| Crystal | Symmetry | System | Method | Remark | Result |
|---|---|---|---|---|---|
| BaRu2O6 | Pbam | (100) surface, 6.0 Å film | r²SCAN | - | mean distance to the closest neighbouring atom 1.950 Å; film thickness (nucleus to nucleus) 4.802 Å; min. internuclear distance 1.810 Å |
| (111) La<sub>2</sub>NiGa<sub>6</sub> surface | Fm-3m | slab thickness = 5.1 Å | r²SCAN | - | mean distance to the closest neighbouring atom 2.599 Å; film thickness (nucleus to nucleus) 3.558 Å; min. internuclear distance 2.417 Å |
| (001) TlTaSe<sub>3</sub> surface | Pnma | slab thickness = 7.4 Å | HSE06 | - | mean distance to the closest neighbouring atom 2.575 Å; film thickness (nucleus to nucleus) 6.643 Å; min. internuclear distance 2.364 Å |
| (110) Co<sub>4</sub>ZnAl<sub>5</sub> surface | P4/mmm | slab thickness = 6.0 Å | r²SCAN | - | mean distance to the closest neighbouring atom 2.434 Å; film thickness (nucleus to nucleus) 4.406 Å; min. internuclear distance 2.359 Å |
| Y3PtAl3Si2 | P-62m | (10-10) surface, 11.8 Å film | PBEsol | - | mean distance to the closest neighbouring atom 2.708 Å; film thickness (nucleus to nucleus) 10.80 Å; min. internuclear distance 2.592 Å |
| (100) MnPt<sub>2</sub>Cu<sub>6</sub> surface | C2/m | slab thickness = 21.0 Å | PBEsol | not the ground state | mean distance to the closest neighbouring atom 2.526 Å; film thickness (nucleus to nucleus) 20.22 Å; min. internuclear distance 2.493 Å |
| (100) CaIn<sub>3</sub>Bi<sub>2</sub> surface | C2/c | slab thickness = 10.6 Å | r²SCAN | - | mean distance to the closest neighbouring atom 3.116 Å; film thickness (nucleus to nucleus) 8.889 Å; min. internuclear distance 3.039 Å |
| Sc<sub>6</sub>Ag<sub>5</sub>Sn | - | (001) film, ~7 Å slab cut parallel to {110} of the cubic parent structure, with Mg occupying the outermost Ag sites | PBEsol | - | mean distance to the closest neighbouring atom 2.915 Å; thickness between the outermost atoms 5.760 Å; nearest-neighbour distance from a substitution site to the rest of the slab 2.984 Å |
| (010) La<sub>6</sub>SbBi<sub>5</sub> surface | C2/m | slab thickness = 6.9 Å | r²SCAN | - | mean distance to the closest neighbouring atom 3.256 Å; film thickness (nucleus to nucleus) 4.854 Å; min. internuclear distance 3.183 Å |
| (010) copper metagermanate surface | P2<sub>1</sub>/c | slab thickness = 13.5 Å | HSE06 | - | mean distance to the closest neighbouring atom 1.789 Å; film thickness (nucleus to nucleus) 13.39 Å; min. internuclear distance 1.677 Å |
| MoTlOCl4 | C2 | sheet, 1 layer | r²SCAN+rVV10 | - | mean distance to the closest neighbouring atom 2.295 Å; thickness between the outermost atoms 3.301 Å; a 4.006 Å; lattice constant b 7.278 Å |
| (010) CrPt<sub>5</sub> surface | Cmmm | slab thickness = 17.5 Å | r²SCAN | - | mean distance to the closest neighbouring atom 2.704 Å; film thickness (nucleus to nucleus) 15.50 Å; min. internuclear distance 2.661 Å |
| Ru3Rh | Imm2 | (100) surface, 4.0 Å film | r²SCAN | - | mean distance to the closest neighbouring atom 2.458 Å; film thickness (nucleus to nucleus) 2.818 Å; min. internuclear distance 2.380 Å |
| PdGa<sub>3</sub> | - | (100) film, thickness ~8 Å, Al replacing the outermost Ga atoms | PBEsol | - | mean distance to the closest neighbouring atom 2.504 Å; thickness between the outermost atoms 6.643 Å; nearest-neighbour distance from a substitution site to the rest of the slab 2.421 Å |
| (010) Rb<sub>2</sub>PdO<sub>2</sub> surface | Cmc2<sub>1</sub> | slab thickness = 16.8 Å | HSE06 | - | mean distance to the closest neighbouring atom 2.317 Å; film thickness (nucleus to nucleus) 15.22 Å; min. internuclear distance 2.043 Å |
| (11-20) YInSn surface | P3m1 | slab thickness = 11.4 Å | r²SCAN | - | mean distance to the closest neighbouring atom 2.997 Å; film thickness (nucleus to nucleus) 10.08 Å; min. internuclear distance 2.860 Å |
| ReSTe | P-1 | sheet, 3 layers | HSE06+D3 | - | mean distance to the closest neighbouring atom 2.431 Å; thickness between the outermost atoms 16.58 Å; mean interlayer d-spacing 6.560 Å |
| (100) Ni<sub>3</sub>Al<sub>2</sub> surface | Fdd2 | slab thickness = 4.2 Å | r²SCAN | - | mean distance to the closest neighbouring atom 2.343 Å; film thickness (nucleus to nucleus) 2.396 Å; min. internuclear distance 2.325 Å |
| Sb2S3 | P21/c | sheet, 2 layers | HSE06+D3 | - | mean distance to the closest neighbouring atom 2.441 Å; thickness between the outermost atoms 7.997 Å; mean interlayer d-spacing 5.221 Å |
| (101) Y<sub>6</sub>In<sub>3</sub>O<sub>2</sub> surface | I4/mmm | slab thickness = 13.7 Å | r²SCAN | - | mean distance to the closest neighbouring atom 2.554 Å; film thickness (nucleus to nucleus) 12.78 Å; min. internuclear distance 2.244 Å |
| (010) Bi<sub>2</sub>InO<sub>4</sub>F surface | C2/m | slab thickness = 8.5 Å | HSE06 | - | mean distance to the closest neighbouring atom 2.127 Å; film thickness (nucleus to nucleus) 7.353 Å; min. internuclear distance 1.996 Å |
| Fe4CoGa2 | R-3m | (0001) surface, 17.4 Å film | PBEsol | - | mean distance to the closest neighbouring atom 2.376 Å; film thickness (nucleus to nucleus) 16.25 Å; min. internuclear distance 2.314 Å |
| Ti3TaMn2 | - | (101) film, about 11 Å thick (on the ordered crystal's own axes), with Re for the outermost Mn | PBEsol | - | mean distance to the closest neighbouring atom 2.474 Å; thickness between the outermost atoms 10.15 Å; nearest-neighbour distance from a substitution site to the rest of the slab 2.423 Å |
| (101) YHfNi surface | P4/nmm | slab thickness = 14.6 Å | r²SCAN | - | mean distance to the closest neighbouring atom 2.601 Å; film thickness (nucleus to nucleus) 13.11 Å; min. internuclear distance 2.511 Å |
| MgCd2Hg2S5 | Imm2 | (100) surface, 6.2 Å film | r²SCAN | - | mean distance to the closest neighbouring atom 2.472 Å; film thickness (nucleus to nucleus) 4.547 Å; min. internuclear distance 2.376 Å |
| TiPo | P63/mmc | (11-20) surface, 7.4 Å film | r²SCAN | - | mean distance to the closest neighbouring atom 2.746 Å; film thickness (nucleus to nucleus) 6.264 Å; min. internuclear distance 2.673 Å |
| TmHg | Pm-3m | (110) surface, 5.2 Å film | PBEsol | - | mean distance to the closest neighbouring atom 3.082 Å; film thickness (nucleus to nucleus) 2.544 Å; min. internuclear distance 3.082 Å |
| (101) indium(II) telluride surface | I4/mcm | slab thickness = 10.8 Å | PBEsol | - | mean distance to the closest neighbouring atom 2.884 Å; film thickness (nucleus to nucleus) 8.998 Å; min. internuclear distance 2.675 Å |
| AgZnPO4 | I-4 | (100) surface, 5.1 Å film | HSE06 | - | mean distance to the closest neighbouring atom 1.676 Å; film thickness (nucleus to nucleus) 4.766 Å; min. internuclear distance 1.500 Å |
| (010) Sr<sub>6</sub>SeTe<sub>5</sub> surface | C2/m | slab thickness = 6.9 Å | HSE06 | - | mean distance to the closest neighbouring atom 3.211 Å; film thickness (nucleus to nucleus) 4.772 Å; min. internuclear distance 3.100 Å |
| PtPd2Au | C2/m | (11-20) surface, 6.9 Å film | r²SCAN | - | mean distance to the closest neighbouring atom 2.686 Å; film thickness (nucleus to nucleus) 5.713 Å; min. internuclear distance 2.535 Å |
| (010) Ir<sub>2</sub>Sn<sub>3</sub> surface | C2/c | slab thickness = 9.0 Å | r²SCAN | - | mean distance to the closest neighbouring atom 2.569 Å; film thickness (nucleus to nucleus) 7.587 Å; min. internuclear distance 2.533 Å |